Calculated properties

At the LC-ωPBE-D3(BJ)/SMD//B3LYP-D4 with no outer waters level, the aqueous conversion of [Zr(C5H7O2)2(H2O)4]²⁺ (square antiprismatic, singlet, ligand bound by 4 carbonyl O) to [Zr(C5H7O2)2(H2O)3]²⁺ (capped trigonal prismatic, singlet, ligand bound by 4 carbonyl O) (balanced by liquid water; ligand, in any protonation state: acetylacetonate) (remark: not checked against measurements) shows a standard Gibbs energy change (ΔG°, 25 °C) of 6.7 kJ mol⁻¹.
According to r²SCAN, the 12 O atoms (those within 4 Å of the defect) at an O vacancy holding one H (charge +1; as H on metal; the missing O was bonded to 1 In and 2 Zn; nearest metals Zn at 1.7 Å, Zn at 1.7 Å, Zn at 2.8 Å, In at 3.0 Å and In at 3.3 Å) in amorphous indium gallium zinc oxide with an atomic ratio of In:Ga:Zn = 1:1:4 (remark: not checked against measurements; a learned potential made the glass; includes a lasting rearrangement of the glass; without the cell's charged background, about 0.2 eV higher per unit of positive charge) has a mean O 1s ΔBE (initial state, same atoms, defective minus defect-free) of -0.30 eV.
At the r2SCAN with half a core hole level, an O atom (neighbours Ga at 1.84 Å (which has 4 O), Zn at 2.00 Å (5 O), Zn at 2.05 Å (4 O), Ga at 2.14 Å (5 O)) in amorphous indium gallium zinc oxide with an atomic ratio of In:Ga:Zn = 2:1:3 (quenched structure 7, no defects, broadening of 1 eV, energy axis shifted so the ZnO peak matches experiment) (remark: such values missed their lab check; a learned potential made the glass) shows an oxygen K-edge XAS onset (0.25 Mb cross-section threshold) of 531.80 eV, a centroid energy of the O K-edge absorption spectrum between 528 and 548 eV of 539.17 eV, an energy of the 1st of 3 peaks in the oxygen K-edge X-ray absorption spectrum of 533.5 eV, an O K-edge NEXAFS peak energy (2nd peak out of 3) of 536.1 eV and an O K-edge XAS peak energy E_peak (3rd of 3) of 539.1 eV.
According to LDA, rock salt-type AlN:In,Gd (16.7% In, 16.7% Gd, relative to all cations) (zero pressure, one Al₃₂In₈Gd₈N₄₈ SQS) (remark: not checked against measurements) has a unit-cell parameter a of 4.341 angstrom.
At the PBEsol + non-self-consistent spin-orbit coupling on rescaled r2SCAN geometries level, a free-standing 0.67 nm thick (100) film of NbP (space group I41md) (4 atomic layers, with 2.6 O atoms/nm² adsorbed in an ordered layer on the top face, 300 K, current along [010]) (remark: not checked against measurements; functionals differ widely on its moments) shows a Sharvin conductance per unit width of 2.50 G₀/nm, an area-normalized ballistic conductance of 0.291 ×10¹⁵ S/m², a ballistic conductance per unit area normalised by its bulk value of 5.00, a conductivity relative to bulk at the same constant relaxation time of 2.69 and a ballistic conductance relative to the clean film along the same crystal direction of 0.614.
At the r²SCAN level, Ti GB diffusion in fcc Cu (along the Σ3(112)[11̄0] STGB) (remark: this method missed its lab check) shows an energy penalty for substitutional occupancy by Ti relative to its most stable state there of 0.00 eV, an energy of substitutional Ti paired with an Cu-site vacancy, relative to the lowest-energy Ti state there of 0.72 eV and an interstitial or interstitialcy Ti defect energy, with the most stable Ti state there as zero of 1.10 eV.
According to r²SCAN, the S_{O}–Zr_{Si} complex in quartz (silica) (space group #154) (overall spin moment 1 μB when the defect charge is +1, 0 μB when it is 0) (remark: it has rearranged away from the named sites; one vibration describes it poorly; such values missed their lab check) has a Huang–Rhys factor in charge state +1, starting from the geometry of charge state 0 of 53, a ħω_eff, charge state q = +1, along the +1/0 configuration coordinate of 20 meV, a Huang–Rhys factor in charge state 0, starting from the geometry of charge state +1 of 63, a ħω_eff, charge state q = 0, along the +1/0 configuration coordinate of 18 meV and a full width at half maximum of the emission band at 0 K for electron capture at charge +1 of 0.52 eV.
According to binary-encounter-Bethe (BEB) theory on G0W0 levels//ωB97X-D3(BJ), gaseous AlMe2(PH3) (name: dimethyl(phosphine)aluminium) (remark: not checked against measurements) has a total electron impact ionisation cross-section at 8 eV of 0.626 Å², a total electron impact ionisation cross-section at 10 eV of 1.28 Å², a total electron impact ionisation cross-section at 12 eV of 2.25 Å², a total electron impact ionisation cross-section at 15 eV of 4.24 Å², a total electron impact ionisation cross-section at 20 eV of 8.15 Å² and a total electron impact ionisation cross-section at 30 eV of 13.0 Å².